First-principles data

| crystal | symmetry | system | functional | remark | result |
|---|---|---|---|---|---|
| Hf₇Te | #225 | - | LDA | - | DOS near EF (about ±0.2 eV) 1.175 states/eV per atom |
| CrRh₂Te₄ | #12 | - | r²SCAN | - | DOS near EF (about ±0.2 eV) 0.420 states/eV per atom; spin polarization around the Fermi energy 26.64 %; maximum local spin moment 3.182 μ_B |
| GaPd₆Te | #123 | - | HSE06 | - | DOS near EF (about ±0.2 eV) 0.325 states/eV per atom; isotropic shear modulus μ (Hill approximation) 47.02 GPa; Young's modulus E in the Hill approximation 128.4 GPa; elastic tensor component C11 211.0 GPa; elastic tensor component C12 130.5 GPa; elastic tensor component C13 135.8 GPa |
| Li₃SbS₄ | #139 | at 6 GPa | r2SCAN+D4 | doubtful: the average over energy may be far from the value at the Fermi level itself, and can even change the other way | DOS near EF (about ±0.2 eV) 0.419 states/eV per atom |
| V₄InAlC₂ | #187 | at 9 GPa | SOGGA | - | DOS near EF (about ±0.2 eV) 0.560 states/eV per atom |
| Mo₂Mn₃Al | #65 | - | r²SCAN | - | DOS near EF (about ±0.2 eV) 0.410 states/eV per atom |
| La₃Ru₂NiSn₃ | #189 | - | SG4 | - | DOS near EF (about ±0.2 eV) 0.634 states/eV per atom |
| Sc2CuGa3 | P3m1 | - | HSE06 | - | DOS near EF (about ±0.2 eV) 0.167 states/eV per atom; isotropic shear modulus μ (Hill approximation) 71.18 GPa; Young's modulus E in the Hill approximation 169.5 GPa; elastic tensor component C11 194.5 GPa; elastic tensor component C12 62.03 GPa; elastic tensor component C13 40.81 GPa |
| Co₄PdPt₃ | #187 | - | rSCAN | - | DOS near EF (about ±0.2 eV) 0.862 states/eV per atom; spin polarization around the Fermi energy -64.55 %; maximum local spin moment 2.084 μ_B |
| YTaPb | #129 | using the YTaGe cell parameters | BEEF-vdW | - | DOS near EF (about ±0.2 eV) 0.832 states/eV per atom |
| epsilon-TaN | #189 | - | SCAN | - | DOS near EF (about ±0.2 eV) 0.089 states/eV per atom |
| LiTiPb₂O₆ | #87 | - | v2-sregTM | - | DOS near EF (about ±0.2 eV) 0.305 states/eV per atom |
| YGa₃ | #221 | using the YPt₃ cell parameters | LDA | - | DOS near EF (about ±0.2 eV) 0.354 states/eV per atom; Fermi-surface average of vF 8.142 10⁵ m/s |
| Nb₃Mo₂Cu₂ | #160 | at 1.5 GPa | r²SCAN | doubtful: the average over energy may be far from the value at the Fermi level itself, and can even change the other way | DOS near EF (about ±0.2 eV) 1.034 states/eV per atom |
| LaIrPtSi2 | P4/nmm | - | vdW-DF2 | - | DOS near EF (about ±0.2 eV) 0.392 states/eV per atom |
| Pd₄Ni | #139 | - | HSE06 | - | DOS near EF (about ±0.2 eV) 0.486 states/eV per atom; spin polarization around the Fermi energy -61.06 %; maximum local spin moment 1.350 μ_B |
| Sc₃Ni₄Zn₂ | #12 | - | vdW-DF2 | - | DOS near EF (about ±0.2 eV) 0.574 states/eV per atom |
| YFeCo | #74 | - | PBEsol | - | DOS near EF (about ±0.2 eV) 0.973 states/eV per atom; spin polarization around the Fermi energy -38.12 %; maximum local spin moment 2.084 μ_B |
| Y4SeTe2 | R-3m | - | HSE06 | - | DOS near EF (about ±0.2 eV) 0.740 states/eV per atom |
| Al₅N₃PAs | #44 | under biaxial strain of -0.5% in the (010) plane | PBEsol | - | DOS near EF (about ±0.2 eV) 0.045 states/eV per atom |
| Ni₂PtAl₅ | #44 | - | LDA | - | DOS near EF (about ±0.2 eV) 0.284 states/eV per atom |
| perovskite-type NdRh₃B | - | - | WC | doubtful | DOS near EF (about ±0.2 eV) 3.690 states/eV per atom; spin polarization around the Fermi energy 88.50 % |
| PtPd₂Au | #123 | - | LDA | - | DOS near EF (about ±0.2 eV) 1.437 states/eV per atom; Fermi-surface average of vF 2.869 10⁵ m/s; isotropic shear modulus μ (Hill approximation) 58.40 GPa; Young's modulus E in the Hill approximation 161.9 GPa; elastic tensor component C11 340.9 GPa; elastic tensor component C12 163.1 GPa |
| Pt₇In₃ | #12 | - | PBEsol | - | DOS near EF (about ±0.2 eV) 0.544 states/eV per atom |